compound, symmetry, case, functional, remark, result, lab value
tetragonal Ag3Sc2, "I4/mmm, #139", -, MS2, -, N(E) within ~0.2 eV of EF 0.612 states/eV per atom, -
hexagonal SiSn5, "P-62m, #189", -, WC, doubtful, N(E) within ~0.2 eV of EF 0.495 states/eV per atom, -
cubic Na2Pt, "Fm-3m, #225", -, DFT (LDA), -, V/N 23.8 A^3/atom, -
orthorhombic AgLi2PS2Se2, "Fmm2, #42", -, DFT-r2SCAN, -, hole eff. mass (directional harmonic avg.) 0.989 m0; highest phonon frequency at q = 0 for the cell used in the calculation 508.3 cm⁻¹; Li2AgPS4–Li2AgPSe4 mixing energy (I-42m endmembers as reference) 4.797 meV/atom, -
tetragonal Cu2O4Si, "I-42d, #122", -, DFT-PBEsol, -, N(E) within ~0.4 eV of EF 0.811 states/eV per atom; spin polarization near the Fermi level -27.68 %; largest local magnetic moment (spin contribution) 0.401 μB, -
B20 AlPd, -, applied [110]–[001] shear of +2.25%, DFT-r2SCAN, -, mean nearest-neighbour distance 2.555 Å; shortest Pd nearest-neighbour distance 2.535 Å; longest Pd–neighbour distance in the first coordination sphere 3.032 Å, -
tetragonal Al2MoV8W, "I4/mmm, #139", -, r2SCAN+SOC, -, N(E) within ~0.4 eV of EF 0.911 states/eV per atom; V4MoAl–V4WAl mixing energy (P4/mmm endmembers as reference) 1.115 meV/atom, -
scheelite lanthanum orthoniobate, -, -3% uniaxial strain parallel to [001], DFT-PBEsol, -, frequency of the lowest Γ-point optical mode (negative values denote imaginary frequencies) 86.37 cm⁻¹; average high-frequency dielectric constant 4.844; static refractive index n(0) averaged over directions 2.201; birefringence (ne − no) -0.063, "unstrained LaNbO4 (fergusonite, C2/c): refractive index 2.187 (single crystal, greatest principal value)"
monoclinic Ag2Al2Cu3, "C2/m, #12", -3% uniaxial strain parallel to [001], DFT-PBEsol, doubtful: it relaxed to a cell whose proportions differ from the given one's by over 8%; without LO-TO splitting, top zone-centre optical mode 278 cm⁻¹, -
triclinic CuInPbSeTe3, "P1, #1", -, DFT (LDA), -, N(E) within ~0.2 eV of EF 0.194 states/eV per atom, -
tetragonal AsBr2Cd4Sb, "I-4, #82", -, DFT-HSE06, -, calculated bandgap 1.25 eV, -
Ta4Ga2CN, P-3m1, on the lattice of Ta4Al2CN, DFT-r2SCAN, -, intrinsic resistivity at 300 K 25.4 micro-ohm cm, -
monoclinic Ag3S2SbSe2, "C2, #5", -, DFT-r2SCAN, doubtful: the gap is so narrow that the bands may be inverted, hole eff. mass (directional harmonic avg.) 0.490 m0, -
orthorhombic BaCa3S4, "Cmmm, #65", applied [001]–[100] shear of +3%, DFT-r2SCAN, without LO-TO splitting, top zone-centre optical mode 282 cm⁻¹, -
tetragonal AlGa2InSb4, "I-4, #82", -, DFT-r2SCAN, -, V/N 30.5 A^3/atom, -
trigonal AlIn2La3, "P-3m1, #164", -, DFT-PBEsol, -, E_f -0.46 eV atom⁻¹, -
Cu3Au-type MnNi3, -, "(001) biaxial strain, ε = -0.8%", MEAM (force field), -, frequency of the lowest Γ-point optical mode (negative values denote imaginary frequencies) 211.6 cm⁻¹, -
TeSe3O, P1, +2% biaxial strain in the (010) plane, r2SCAN50, -, V/N 28.8 A^3/atom, -
orthorhombic MgS3Zn2, "Cmc2_1, #36", -, DFT-PBEsol, -, frequency of the lowest Γ-point optical mode (negative values denote imaginary frequencies) 70.41 cm⁻¹; average high-frequency dielectric constant 5.308; static refractive index n(0) averaged over directions 2.304, -
triclinic LaO4Y, "P1, #1", "(010) biaxial strain, ε = +1.5%", DFT-r2SCAN, without LO-TO splitting, top zone-centre optical mode 842 cm⁻¹, -
monoclinic GaSn2, "C2/m, #12", -, DFT-PBEsol, -, frequency of the lowest Γ-point optical mode (negative values denote imaginary frequencies) 26.95 cm⁻¹, -
tetragonal Co2F2OSe2Sr2, "I4/mmm, #139", under an applied pressure of 12 GPa, DFT-r2SCAN, -, frequency of the lowest Γ-point optical mode (negative values denote imaginary frequencies) 116.8 cm⁻¹, -
tetragonal CaCl4CsRb, "I4mm, #107", "(001) biaxial strain, ε = +1.2%", AM05, -, V/N 35.6 A^3/atom, -
RbKO, F-43m, -, LAK, -, E_f -1.18 eV atom⁻¹, -
hexagonal Hf2N6NbZr3, "P-6m2, #187", -, PET-OMAD-S (machine-learned potential), -, compression modulus 245 GPa, -
monoclinic CGeSiSn5, "Pm, #6", -, DFT-HSE06, -, N(E) within ~0.4 eV of EF 0.188 states/eV per atom, -
monoclinic CdHgS2, "C2, #5", "(010) biaxial strain, ε = +1.2%", HSE12, -, calculated bandgap 1.93 eV, -
orthorhombic FeIr5, "Cmmm, #65", +2.4% axial strain along [100] at fixed cross-section, PET-OMat-S (machine-learned potential), -, highest phonon frequency at q = 0 for the cell used in the calculation 199.4 cm⁻¹; strain energy 9.839 meV/atom; axial stress under uniaxial loading (tensile positive) 9.472 GPa, -
Ti4ZnInC2, P-6m2, -, DFT (LDA), -, calculated bandgap 0.00 eV, -
trigonal Ge2SiSn, "P3m1, #156", "(0001) biaxial strain, ε = +2%", PET-OMat-S (machine-learned potential), -, "strain energy 8.252 meV/atom; average in-plane normal stress (+ tensile, − compressive) 2.436 GPa", -
MgAg2SiTe4, I-42m, -, DFT-PBEsol, without LO-TO splitting, top zone-centre optical mode 347 cm⁻¹, -
tetragonal BaP2, "I4_1/amd, #141", -, DFT-PBEsol, doubtful, N(E) within ~0.2 eV of EF 0.322 states/eV per atom, -